Simulation summary

Within r2SCAN+rVV10, MgGeP2 (space group I-42d) is found to have a largest acousto-optic figure of merit for longitudinal sound of 15.33 10⁻¹⁵ s³/kg, a largest Brillouin figure n⁷p²/ρv of 70.2 10⁻⁹ m² s/kg, a change of the mean refractive index with pressure of -7.01 10⁻³ per GPa and a largest stress-optic coefficient of 32.7 per TPa. NaRbS (space group P4/nmm) was studied in r2SCAN+rVV10, where its largest acousto-optic figure of merit for longitudinal sound equals 2.09 10⁻¹⁵ s³/kg, its largest Brillouin figure n⁷p²/ρv equals 65.5 10⁻⁹ m² s/kg, its change of the mean refractive index with pressure equals 5.32 10⁻³ per GPa and its largest stress-optic coefficient equals 9.00 per TPa. Within r2SCAN+rVV10, LaCN₂F (space group Cmcm) is found to have a largest acousto-optic figure of merit for longitudinal sound of 3.38 10⁻¹⁵ s³/kg, a largest Brillouin figure n⁷p²/ρv of 222.9 10⁻⁹ m² s/kg, a change of the mean refractive index with pressure of 3.52 10⁻³ per GPa and a largest stress-optic coefficient of 10.4 per TPa. Within r2SCAN+rVV10, Sr3LaNb3O12 (space group R3) is found to have a largest acousto-optic figure of merit for longitudinal sound of 1.58 10⁻¹⁵ s³/kg, a largest Brillouin figure n⁷p²/ρv of 106 10⁻⁹ m² s/kg, a change of the mean refractive index with pressure of 2.89 10⁻³ per GPa and a largest stress-optic coefficient of 4.28 per TPa. zinc-blende BePo was studied in r2SCAN+rVV10, where its largest acousto-optic figure of merit for longitudinal sound equals 7.04 10⁻¹⁵ s³/kg, its largest Brillouin figure n⁷p²/ρv equals 76.2 10⁻⁹ m² s/kg and its largest stress-optic coefficient equals 19.9 per TPa. Within r2SCAN+rVV10, chalcopyrite MgSiAs₂ (space group I4̄2d) is found to have a largest acousto-optic figure of merit for longitudinal sound of 17.31 10⁻¹⁵ s³/kg, a largest Brillouin figure n⁷p²/ρv of 95.3 10⁻⁹ m² s/kg, a change of the mean refractive index with pressure of -8.10 10⁻³ per GPa and a largest stress-optic coefficient of 40.5 per TPa. Ca₂YW₂O₁₂As (space group I4₁/a) was studied in r2SCAN+rVV10, where its largest acousto-optic figure of merit for longitudinal sound equals 1.54 10⁻¹⁵ s³/kg, its largest Brillouin figure n⁷p²/ρv equals 70.0 10⁻⁹ m² s/kg, its change of the mean refractive index with pressure equals 4.15 10⁻³ per GPa and its largest stress-optic coefficient equals 2.68 per TPa. Within r2SCAN+rVV10, MgCu₂SiTe₃S (space group Cm) is found to have a largest acousto-optic figure of merit for longitudinal sound of 17.81 10⁻¹⁵ s³/kg, a largest Brillouin figure n⁷p²/ρv of 203.7 10⁻⁹ m² s/kg, a change of the mean refractive index with pressure of -1.94 10⁻³ per GPa and a largest stress-optic coefficient of 48.2 per TPa.